DFT results

Within transition-state theory on optB88-vdW//r2SCAN+rVV10, the reaction Ru(EtCp)2 → C14H17Ru* + H* (by C-H scission, and then H2O leaves to the gas; Ru(EtCp)2 = bis(ethylcyclopentadienyl)ruthenium) at a full inhibitor layer of acetylacetone (enol) (bound by Hacac + OH* → C5H7O2* + H2O; 2.8 per nm²) on Cu2O(100) with 5.6×10¹⁴ cm⁻² bridging OH (copper native oxide model) (supercell area 1.43 nm², p_gas = 10 Pa) (remark: not checked against measurements; the product can fall back, so it assumes a further step that takes 1 s; with estimated vibrations) is found to have a log10 of net reaction events per site per second at 150 °C, disregarding competing reactions of -31.2, a log10 of net reaction events per site per second at 250 °C, disregarding competing reactions of -25.4 and a log10 of net reaction events per site per second at 350 °C, disregarding competing reactions of -20.9.